Simulation summary

vacancy of Te beside a vacancy of Te across the layer in free-standing monolayer 2H-MoTe2 by dielectric-dependent range-separated hybrid r2SCAN (remark: such values missed their lab check) → (−/0) defect level above the top of the valence band 1.40 eV, (−/0) defect level below the bottom of the conduction band 0.50 eV, vacuum-aligned ε(0/-1) -4.00 eV
4H-SiC, substitutional germanium impurity at the silicon site (Ge_Si), 4H polytype, hexagonal (h) Si site, neutral by PBEsol → Ge–C interatomic distance (3 closest C neighbours) 1.96 Å, Ge–C bond-stretching stiffness for each of the 3 C atoms closest to Ge 10.8 eV/Å², d(Ge–C) for the 4th nearest C atom 1.97 Å, spring constant along the line from germanium to the 4th closest carbon atom 10.1 eV/Å²
Al4Ca (space group I4/mmm), chlorine displaced off-center from the aluminum lattice site, the 4d Al site by PBEsol + defect scattering theory (remark: not checked against measurements) → isotropic average of the dilute-limit defect resistivity per at.% 36.7 μΩ cm per at.%
In3AlAs4 (space group P-43m), substitutional cobalt impurity at the indium site (Co_In), an ordered alloy by DD-RSH-CAM (remark: a further charge may be stable; this method missed its lab check) → maximum stable charge state 0.00 e, q_min (lowest stable charge state) -1 e
the aqueous cleavage of the Ge-N bond of Ge(OH)3-NHGeH3 (a cluster model of germanium oxynitride) by H3PO4, 3 further explicit waters, etchant at 1 mol/L, associative path by ωB97M-V/C-PCM//B3LYP-D4 (remark: this method missed its lab check) → ΔG of the reactant complex vs. separated reactants (25 °C) 12.5 kJ/mol, Gibbs free energy of the first transition state (Ge-O bond formation) relative to the separated reactants at 25 °C 11.4 kJ/mol, G_rel of the intermediate (adduct, 25 °C, separated reactants as reference) -28.4 kJ/mol, Gibbs energy of the Ge–N cleavage transition state (TS2) at 25 °C measured from the reactants at infinite separation 13.5 kJ/mol, relative Gibbs energy of the post-reaction complex (25 °C, separated reactants as zero) -22.4 kJ/mol
aqueous oxidation of the Si-Si bond of Si(OH)3-SiH3 (a cluster model of silicon) by H2O2 with F⁻, 3 further explicit waters, etchant at 1 mol/L, its parts already together, multistep oxidation by ωB97M-V/C-PCM//B3LYP-D4 (remark: this method missed its lab check; the change with temperature is unreliable) → lg(k/s⁻¹) per bond from Eyring theory at 80 °C and c(preassociated etchant) = 1 mol/L 0.9
carbon at a Σ3 (110) twist grain boundary in body-centered cubic molybdenum, interstitial, 4.75 solute atoms per nm² by PBEsol + Landauer transport (remark: the same calculation in r2SCAN missed its lab check on pure metals' clean boundaries; may not be converged) → added area-specific resistance vs. the undoped boundary 0.114 fΩ m², Sharvin-corrected specific resistance 0.855 fΩ m², average probability of electron reflection 50.6 %, Landauer conductance divided by cross-sectional area 0.5919 ×10¹⁵ S/m²
Al8Mo3 (space group C2/m), native molybdenum interstitial (Mo_i), in an open site, not as a dumbbell, lowest such form found, cell with β = 101° by PBEsol + dilute-defect thermodynamics with r2SCAN vibrations (remark: not checked against measurements) → log₁₀ of the thermal-equilibrium defect concentration per lattice site at 400 °C at exact stoichiometry -38.2, log₁₀ of the thermal-equilibrium defect concentration per lattice site at 400 °C for an 0.2 at.% Al excess -45.3, log₁₀ of the thermal-equilibrium defect concentration per lattice site at 400 °C for an 0.2 at.% Mo excess -31.5